Simulation summary

When ThCr2Si2-type SrCo2Si2 (101) (I4/mmm, tetragonal) (Si-terminated, with Co beneath) is calculated with r²SCAN, the direction-averaged surface stress (tensile positive) is -0.1 N/m.
We ran r²SCAN on Hf3Ge2 (100) (P4/mbm, tetragonal) (terminated by a half-occupied layer of Hf, with Ge beneath) and found that its direction-averaged surface stress (tensile positive) is 1.6 N/m.
When Ca3AlSb3 (100) (Pnma, orthorhombic) (Sb-terminated, with Ca beneath) is calculated with r²SCAN+rVV10, the direction-averaged surface stress (tensile positive) is 0.8 N/m.
When Ba2CaRuO6 (111) (Fm-3m, cubic) (terminated by a half-occupied layer of Ca, with Ba beneath) is calculated with r²SCAN, the direction-averaged surface stress (tensile positive) is 0.7 N/m.
We ran r²SCAN on the (101) surface of NdPtGa (Pnma) (ending in NdPt over Nd) and found that its direction-averaged surface stress (tensile positive) is 1.0 N/m.
We ran r²SCAN on D03 TaW3 (100) (terminated by a half-occupied layer of W, with TaW beneath) and found that its direction-averaged surface stress (tensile positive) is 2.9 N/m.
We ran r²SCAN+rVV10 on K2OsCOBr5 (011) (Pnma, orthorhombic) (O-terminated, with KBr beneath) and found that its direction-averaged surface stress (tensile positive) is 0.2 N/m.
When Mg7Zr (101) (I4/mmm, tetragonal) (terminated by a half-occupied layer of Mg, with Mg, Mg, Mg and Zr beneath) is calculated with r²SCAN, the direction-averaged surface stress (tensile positive) is 0.3 N/m.
When PrAgPb (10-10) (P6_3mc, hexagonal) (terminated by a half-occupied layer of Pr, with AgPb beneath) is calculated with r²SCAN, the direction-averaged surface stress (tensile positive) is -0.5 N/m.
We ran r²SCAN on B2 YMg (111) (Pm-3m, cubic) (terminated by a half-occupied layer of Mg, with Y beneath) and found that its direction-averaged surface stress (tensile positive) is 0.8 N/m.
When monoclinic NiCo2Se4 (20-1) (Se-terminated, with Co beneath) is calculated with r²SCAN, the direction-averaged surface stress (tensile positive) is 1.3 N/m.
We ran r²SCAN on CsCl-type YZn (110) (YZn-terminated, with YZn beneath) and found that its direction-averaged surface stress (tensile positive) is 1.1 N/m.
We ran r²SCAN on CaNi2P2 (101) (I4/mmm, tetragonal) (P-terminated, with Ni beneath) and found that its direction-averaged surface stress (tensile positive) is 0.3 N/m.
When MgIn3 (111) (Pm-3m, cubic) (MgIn3-terminated, with MgIn3 beneath) is calculated with r²SCAN, the direction-averaged surface stress (tensile positive) is 0.9 N/m.
We ran r²SCAN on the (110) surface of SrCaZnIn (F-43m) (ending in SrCaZnIn over SrCaZnIn) and found that its direction-averaged surface stress (tensile positive) is 0.9 N/m.
We ran r²SCAN+U on the (001) face of Rb2VO(P2O7) (P2_12_12_1, orthorhombic) (O-terminated, with O and O beneath) and found that its direction-averaged surface stress (tensile positive) is 0.3 N/m.